First-principles data

When TaSbO$_5$ [C2/c] is calculated with r2SCAN, the mean Ta on-site force constant is 501 N/m, the mean Sb on-site force constant is 622 N/m and the mean O on-site force constant is 268 N/m.
When ZrTeSeS [P21/m] is calculated with r2SCAN+rVV10, the mean Zr on-site force constant is 171 N/m, the mean Te on-site force constant is 99 N/m, the mean Se on-site force constant is 120 N/m and the mean S on-site force constant is 123 N/m.